Calculated properties

1. W2SeTe3 (Pmc21, No. 26): r²SCAN+rVV10 (remark: doubtful) hole mass (harmonic mean over directions) 1.174 m_e
2. Cs4CuAgAs2 (C2/m): vdW-DF2 hole mass (harmonic mean over directions) 1.319 m_e
3. In2S3 (Cmc21, No. 36), freestanding sheet, number of layers: 2: rVV10 hole mass (harmonic mean over directions) 1.715 m_e
4. PbSbO2I (P21/m, No. 11): r2SCAN (remark: doubtful) hole mass (harmonic mean over directions) 1.202 m_e